CoTaSe5 in Cmcm, no. 63 (uniaxial strain ∥ [100]: +1.5%) was studied in rVV10, where its mean atomic volume equals 21.8 Å³ per atom.